rev-vdW-DF2 gives the CCHC adsorbate on Ir(211) a shortest C-Ir distance (adsorbate C, surface Ir) of 1.90 Å, a maximum C-C bond length within the adsorbate of 1.45 Å and an internal C-H bond length of the adsorbate of 1.09 Å.